Calculated properties

Within DFT-PBE, Mg2Cd2Zn3O7 (R3m) ((0001) in-plane biaxial strain of -1.2%) is found to have a lattice parameter a of 3.308 angstrom, a unit-cell edge length c of 59.19 angstrom, a mass density of 5.164 g/cm³, a ⟨d_NN⟩ of 2.011 angstrom, a shortest Zn–neighbor distance in the first coordination shell of 1.964 angstrom and a first-shell Zn bond distance (max.) of 2.030 angstrom.